First-principles data

## ordered Sn0.5Ge0.5O2 (P-421m, #113)
LAK results
theoretical band gap: 1.90 eV

## CdZn2S3 (P3m1, #156), (0001) in-plane biaxial strain of -1.6%
HSE06@PBE results
theoretical band gap: 2.46 eV

## ZrTiS2Se2, 2D sheet
PBE results
electron affinity: 5.45 eV

## iron monotelluride (FeTe), 2D sheet
PBEsol results
remark: doubtful: the cells may be in different spin or electronic states, so their differences needn't come from the stated change; without LO-TO splitting
maximum zone-center phonon frequency (no LO-TO splitting): 291 cm-1

## LaFeIn2 (Cmmm)
MACE-MPA-0 (machine-learned potential) results
remark: without LO-TO splitting
maximum zone-center phonon frequency (no LO-TO splitting): 227 cm-1

## Ta3VO8 (P2/m, #10), (001) in-plane biaxial strain of +1%
PBE results
remark: doubtful
energy relative to the unstrained structure: 1.651 meV/atom

## Pb3Ti2SnO9 (P4mm)
PBEsol results
a-axis lattice constant: 3.942 Å
length of lattice vector c: 12.44 Å
mass density: 8.419 g/cm^3
avg. NN distance rNN: 2.049 Å
minimum distance from Sn to its nearest neighbors: 1.990 Å
longest Sn bond length in the first coordination shell: 2.023 Å

## InGaAlP3 (P3m1, #156)
PBEsol results
lowest optical phonon frequency at Γ (imaginary shown as negative): 57.06 cm-1

## Fe3Co7 (Amm2, #38), (001) in-plane biaxial strain of +1%
EAM (force field) results
energy relative to the unstrained structure: 1.516 meV/atom
average in-plane normal stress (+ tensile, − compressive): 2.209 GPa

## Cu4InGa3O8 (P-3m1, #164), (10-10) in-plane biaxial strain of -1%
PBEsol results
energy relative to the unstrained structure: 2.736 meV/atom
average in-plane normal stress (+ tensile, − compressive): -3.616 GPa

## Ti4MoCAs4 (P3m1, #156)
PBE results
electronic density of states near the Fermi level (within about 0.2 eV): 0.849 states/eV per atom
DOS spin polarization near EF: -12.62 %
largest atomic spin magnetic moment: 0.496 Bohr magnetons

## As3Al2N2P3 (R3m), at 2.5 GPa
PBEsol results
electronic density of states near the Fermi level (within about 0.2 eV): 0.178 states/eV per atom